Mg3Y2Cu (P63/mmc) was studied in DFT (PBEsol), where its density of states within about 0.4 eV of the Fermi level equals 1.052 states/eV per atom.
Within DFT-LDA, InB4N4P (R3m) is found to have a density of states within about 0.4 eV of the Fermi level of 0.145 states/eV per atom.
A neutral Zn vacancy defect (10-fold site) in SrAg9Zn3 (C2/m) (26-atom host supercell) was studied in r²SCAN+D4, where its density of states within about 0.4 eV of the Fermi level equals 0.314 states/eV per atom.
In replacing Ag (site 3 of 3) in Ag3Cu3Al (R3m) (sublattice concentration 1/12) was studied in DFT-LDA, where its density of states within about 0.4 eV of the Fermi level equals 0.291 states/eV per atom.
Within BEEF-vdW, Fe11Si5 (Pm-3m) is found to have a density of states within about 0.4 eV of the Fermi level of 0.864 states/eV per atom, a spin polarisation near the Fermi level of 20.19 % and a largest spin moment on one atom of 2.627 μB.
Within r2SCAN meta-GGA, C substituting for N (site 5 of 6) in TaMo7N8 (Cm) (1 in 16) is found to have a density of states within about 0.4 eV of the Fermi level of 0.401 states/eV per atom.
Within DFT (PBEsol), La2PtAl3 (R-3m) is found to have a density of states within about 0.4 eV of the Fermi level of 0.587 states/eV per atom.
SrPtGa (P63/mmc) was studied in HSE06 hybrid DFT, where its density of states within about 0.4 eV of the Fermi level equals 0.489 states/eV per atom.